Calculations on Bi3O4Cl in C2/c with r²SCAN yield a cohesive energy of 3.79 eV per atom.
Calculations on AlB2-type vanadium diboride in P6/mmm with r²SCAN yield a cohesive energy of 6.44 eV per atom. In the lab, VB2 (P6/mmm) shows a cohesive energy of 438.2 kcal/mol (derived from formation enthalpy at 298 K).
Calculations on Cl2NbS2 in C2/m with r²SCAN yield a cohesive energy of 4.20 eV per atom.
Calculations on rock salt vanadium(II) oxide in Fm-3m with r²SCAN yield a cohesive energy of 5.98 eV per atom. When it is measured, the cohesive energy is 6.1555 eV per atom (cubic, 0 K).